First-principles data

* Sr2TiMnO6 [P4/mmm]: PBE+U (remark: not the ground state; doubtful) D(E) averaged from about 0.2 eV below to about 0.2 eV above E_F 0.067 states/eV per atom, electron spin polarization in an energy window around E_F -9.34 %
* indium aluminum germanide InAlGe [P63/mmc, no. 194]: r2SCAN+D3(BJ) (remark: doubtful: it relaxed to a cell whose proportions differ from the given one's by over 8%) D(E) averaged from about 0.2 eV below to about 0.2 eV above E_F 0.349 states/eV per atom
* cobalt nickel silicide Co3NiSi4 [R3, no. 146]: DFT (PBE) D(E) averaged from about 0.2 eV below to about 0.2 eV above E_F 0.401 states/eV per atom
* Ta2GaAl [Cmmm]: DFT (r2SCAN) D(E) averaged from about 0.2 eV below to about 0.2 eV above E_F 0.371 states/eV per atom, average electron speed at the Fermi level 6.061 10⁵ m/s